Calculated properties

We ran r2SCAN on the orthorhombic VTiZr<sub>3</sub>N<sub>5</sub> (010) surface in Imm2, #44 (6.7 Å thick film) (remark: not the ground state) and found that its magnetic moment is 0.25 μB per atom.
When cubic VTl<sub>2</sub>F<sub>6</sub> in Fm-3m, #225 is calculated with SCAN, the magnetic moment is 0.11 μB per atom.
When a (110) film of LiCaCoH6 (about 9 Å thick, with Cl for the outermost H) is calculated with vdW-DF2, the magnetic moment is 0.05 μB per atom.
When cubic IrMn<sub>3</sub> in Pm-3m, #221 is calculated with HSE06 (remark: doubtful), the magnetic moment is 2.79 μB per atom.
We ran r2SCAN on a (110) film of RhMnHf<sub>2</sub> (ca. 9 Å thick) and found that its magnetic moment is 0.36 μB per atom.
When a (110) film of GaPtCoMn (≈8 Å thick, Co → Fe substitution at the outermost Co sites) is calculated with PBEsol, the magnetic moment is 1.34 μB per atom.
When the (11-20) surface of MgCo4Ga3 in R-3m (6.1 Å film) is calculated with HSE06, the magnetic moment is 0.82 μB per atom.
We ran LDA on the tetragonal NiRh (100) surface in I4<sub>1</sub>/amd, #141 (5.4 Å thick film) (remark: doubtful) and found that its magnetic moment is 0.24 μB per atom.
When a (10-10) film of Al<sub>3</sub>NiTi<sub>2</sub> (film thickness ~9 Å, plane indexed on the ordered lattice, Si replacing the outermost Al atoms) is calculated with WC, the magnetic moment is 0.20 μB per atom.
We ran HSE06 on triclinic Ni<sub>4</sub>Pt<sub>2</sub>Mn in P-1, #2 (remark: doubtful: the run may have ended in a false, metastable or unconverged electronic or spin state) and found that its magnetic moment is 1.18 μB per atom.
When tetragonal Cu<sub>2</sub>PtFe in I-4m2, #119 is calculated with PBEsol, the magnetic moment is 0.83 μB per atom.
When the (001) surface of CaFeGe2O6 in C2/c (5.2 Å film) is calculated with HSE06, the magnetic moment is 0.40 μB per atom.